{"formula": "Ru(0001)-mediated cleavage of adsorbed cyclo[CH(O)CHCHCHCH] into surface-bound C5H5 and O fragments", "xc": "harmonic transition-state theory on rev-vdW-DF2", "remark": "this method missed its lab check on barriers", "log10 k_f(200 °C) in s⁻¹": 10.7, "log10 k_f(300 °C) in s⁻¹": 11.1, "log10 k_f(400 °C) in s⁻¹": 11.4, "log10 of the backward rate constant in site⁻¹ s⁻¹ at 300 °C and unit coverages": -2.9}
{"formula": "Langmuir–Hinshelwood step Mo(OH)* + H* → Mo* + H₂O* on Si-terminated Mo₃Si(110)", "xc": "harmonic transition-state theory on RPBE//rev-vdW-DF2", "remark": "the saddle is only one stage's, and another may be higher; DFT didn't follow the whole path", "log10 of the forward rate constant in s⁻¹ at 200 °C, per site at unit coverages": -4.5, "log10 of the forward rate constant in s⁻¹ at 300 °C, per site at unit coverages": -1.5, "log10 of the forward rate constant in s⁻¹ at 400 °C, per site at unit coverages": 0.6, "log10 of the backward rate constant in site⁻¹ s⁻¹ at 300 °C and unit coverages": 7.2}
{"formula": "Mo(NH₃)Br* decomposition to Mo(NH₂)Br* + H* over Mo/N-terminated β-Mo₂N(001)", "xc": "harmonic transition-state theory on optB88-vdW//rev-vdW-DF2", "remark": "the same calculation in rev-vdW-DF2 missed its lab check on barriers", "log10 k_f(200 °C) in s⁻¹": 5.8, "log10 k_f(300 °C) in s⁻¹": 6.8, "log10 k_f(400 °C) in s⁻¹": 7.5}
{"formula": "reaction Cu(CH3C(O)CHC(CH2)O)(acac)* → Cu(acac)* + CH3C(O)CHC(CH2)O* on Al-terminated θ-CuAl2(001)", "case": "acac: acetylacetonate", "xc": "harmonic transition-state theory on optB88-vdW//rev-vdW-DF2", "remark": "the same calculation in rev-vdW-DF2 missed its lab check on barriers; the surface itself rearranges; a bond is so stretched that an adsorbate may be little more than its pieces", "log10 k_f(200 °C) in s⁻¹": 7.9, "log10 k_f(300 °C) in s⁻¹": 8.8, "log10 k_f(400 °C) in s⁻¹": 9.4}
{"formula": "the reaction Co(tmeda)* → Co* + tmeda* on Si-terminated CoSi2(111) precovered with 2.7 Co per nm²", "case": "1.12 nm² cell, tmeda: tetramethylethylenediamine", "xc": "harmonic transition-state theory on optB88-vdW//rev-vdW-DF2", "remark": "the same calculation in rev-vdW-DF2 missed its lab check on clean surfaces' barriers; the barrier may be far too high, as the path may not begin at the reactant's lowest pose", "log10 k_f(200 °C) in s⁻¹": 1.3, "log10 k_f(300 °C) in s⁻¹": 3.5, "log10 k_f(400 °C) in s⁻¹": 5.0, "log10 of the backward rate constant in site⁻¹ s⁻¹ at 300 °C and unit coverages": 3.9}
{"formula": "the reaction Ta(NH)F2* → TaF2* + NH* on N-terminated ε-TaN(10-11)", "xc": "harmonic transition-state theory on optB88-vdW//rev-vdW-DF2", "remark": "the same calculation in rev-vdW-DF2 missed its lab check on barriers; the saddle has no imaginary mode on a rigid slab", "log10 k_f(200 °C) in s⁻¹": 5.1, "log10 k_f(300 °C) in s⁻¹": 6.4, "log10 k_f(400 °C) in s⁻¹": 7.4, "log10 of the backward rate constant in site⁻¹ s⁻¹ at 300 °C and unit coverages": 8.0}
{"formula": "step in which adsorbed MoO(OH)Cl₂ and adsorbed H react to give adsorbed MoOCl₂ and adsorbed H₂O on Mo(321)", "xc": "harmonic transition-state theory on optB88-vdW//rev-vdW-DF2", "remark": "the same calculation in rev-vdW-DF2 missed its lab check on barriers; only an estimate, as no saddle converged; further bonds break past the saddle", "log10 of the forward rate constant in s⁻¹ at 200 °C, per site at unit coverages": -5.7, "log10 of the forward rate constant in s⁻¹ at 300 °C, per site at unit coverages": -2.2, "log10 of the forward rate constant in s⁻¹ at 400 °C, per site at unit coverages": 0.3, "log10 of the backward rate constant in site⁻¹ s⁻¹ at 300 °C and unit coverages": 9.4}
{"formula": "splitting of surface-bound C₆H₆ into surface-bound cyclo[CCHCHCHCHCH] and one H adatom on the (111) face of nickel", "xc": "harmonic transition-state theory on rev-vdW-DF2", "remark": "this method missed its lab check on barriers", "log10 k_f(200 °C) in s⁻¹": 1.9, "log10 k_f(300 °C) in s⁻¹": 4.0, "log10 k_f(400 °C) in s⁻¹": 5.5, "log10 of the backward rate constant in site⁻¹ s⁻¹ at 300 °C and unit coverages": 9.3, "log10 of the reactive sticking probability at 300 °C": 0.0}
{"formula": "formation of Ni(PF₃)₃* and PF₃* from Ni(PF₃)₄* on the Ni/Si-terminated (111) facet of NiSi already carrying 13.0 Si adatoms per nm²", "case": "1.54 nm² cell", "xc": "harmonic transition-state theory on rev-vdW-DF2", "remark": "this method missed its lab check on clean surfaces' barriers; the surface itself rearranges; the search may have missed a lower arrangement of the layer", "log10 k_f(200 °C) in s⁻¹": 5.0, "log10 k_f(300 °C) in s⁻¹": 6.4, "log10 k_f(400 °C) in s⁻¹": 7.3, "log10 of the backward rate constant in site⁻¹ s⁻¹ at 300 °C and unit coverages": 2.2, "log10 of the reactive sticking probability at 300 °C": -6.8}
{"formula": "elementary step AlH₂F* → AlH₂* + F* at the Al/Co-terminated (110) surface of CoAl", "xc": "harmonic transition-state theory on optB88-vdW//rev-vdW-DF2", "remark": "the same calculation in rev-vdW-DF2 missed its lab check on barriers", "log10 k_f(200 °C) in s⁻¹": -1.4, "log10 k_f(300 °C) in s⁻¹": 0.9, "log10 k_f(400 °C) in s⁻¹": 2.6, "log10 of the backward rate constant in site⁻¹ s⁻¹ at 300 °C and unit coverages": 12.4, "log10 of the reactive sticking probability at 300 °C": 0.0}
{"formula": "surface reaction Rh(CH₃)F₅_ads → RhF₅_ads + CH₃_ads at the Al/Rh-terminated (110) surface of RhAl", "xc": "harmonic transition-state theory on rev-vdW-DF2", "remark": "this method missed its lab check on barriers; the barrier may be far too high, as the path may not begin at the reactant's lowest pose; only an estimate, as no saddle converged", "log10 k_f(200 °C) in s⁻¹": 7.4, "log10 k_f(300 °C) in s⁻¹": 8.2, "log10 k_f(400 °C) in s⁻¹": 8.8, "log10 of the backward rate constant in site⁻¹ s⁻¹ at 300 °C and unit coverages": -3.6}
{"formula": "surface reaction RhCl(PF3)* → Rh(PF3)* + Cl* on the Si-terminated MnP-type RhSi(011) surface (axes b < a < c)", "xc": "harmonic transition-state theory on optB88-vdW//rev-vdW-DF2", "remark": "the same calculation in rev-vdW-DF2 missed its lab check on barriers", "log10 k_f(200 °C) in s⁻¹": 9.6, "log10 k_f(300 °C) in s⁻¹": 10.2, "log10 k_f(400 °C) in s⁻¹": 10.5, "log10 of the backward rate constant in site⁻¹ s⁻¹ at 300 °C and unit coverages": 8.5}
{"formula": "CH₂CHC(ads) → CHCHC(ads) + H(ads) on Si-terminated tetragonal MoSi₂(112)", "xc": "harmonic transition-state theory on rev-vdW-DF2", "remark": "this method missed its lab check on barriers", "log10 k_f(200 °C) in s⁻¹": -1.1, "log10 k_f(300 °C) in s⁻¹": 1.4, "log10 k_f(400 °C) in s⁻¹": 3.2, "log10 of the backward rate constant in site⁻¹ s⁻¹ at 300 °C and unit coverages": 1.4}
{"formula": "CHCHO(a) → CHCO(a) + H(a) on the W(110) facet", "xc": "harmonic transition-state theory on RPBE//rev-vdW-DF2", "log10 k_f(200 °C) in s⁻¹": 8.7, "log10 k_f(300 °C) in s⁻¹": 9.4, "log10 k_f(400 °C) in s⁻¹": 10.0, "log10 of the backward rate constant in site⁻¹ s⁻¹ at 300 °C and unit coverages": 2.3}
{"formula": "dissociation of adsorbed CoH into adsorbed Co and H on Co(0001)", "xc": "harmonic transition-state theory on rev-vdW-DF2", "remark": "this method missed its lab check on barriers; the saddle is mainly another motion than the bond's breaking", "log10 k_f(200 °C) in s⁻¹": 12.5, "log10 k_f(300 °C) in s⁻¹": 12.6, "log10 k_f(400 °C) in s⁻¹": 12.6, "log10 of the backward rate constant in site⁻¹ s⁻¹ at 300 °C and unit coverages": 10.4}
{"formula": "surface reaction CH₂OH* → CHOH* + H* on the Si-terminated PtSi(011) surface (axes b < a < c)", "xc": "harmonic transition-state theory on rev-vdW-DF2", "remark": "this method missed its lab check on barriers; the barrier may be too low, as DFT didn't follow the whole path", "log10 k_f(200 °C) in s⁻¹": 0.5, "log10 k_f(300 °C) in s⁻¹": 2.6, "log10 k_f(400 °C) in s⁻¹": 4.1, "log10 of the backward rate constant in site⁻¹ s⁻¹ at 300 °C and unit coverages": 5.3}